First-principles data

shorted capacitor of tetragonal (P4mm) PbTiO3 (001) on SrO-ended SrRuO3(001) and under Au(001), 17 cation planes thick, ending in TiO2, cubic perovskite SrRuO3 and fcc Au strained to fit the film, abrupt single-domain model
functional: r2SCAN+rVV10
remark: not checked against measurements
lower principal strain of the bottom electrode to fit the film (positive if tensile): -1.0 %
higher principal strain of the bottom electrode to fit the film (positive if tensile): -1.0 %
lower principal strain of the top electrode to fit the film (positive if tensile): -5.7 %
higher principal strain of the top electrode to fit the film (positive if tensile): -5.7 %